DFT results

With SevenNet-l3i5 (machine-learned potential), we obtain for HfTi3S4O4 (Cmmm) (remark: doubtful: the cell and its end members may not have kept one structure) a HfTi3O8–HfTi3S8 mixing energy (Cmmm endmembers as reference) of 193.0 meV atom⁻¹.